At the HSE06 level, rhombohedral Ca3Fe2W2O12 in R3m, no. 160 shows a calculated bandgap energy of 3.0 eV.

According to GW (G0W0@r2SCAN), triclinic Li4P2O7 in P-1, no. 2 has a calculated bandgap energy of 9.6 eV.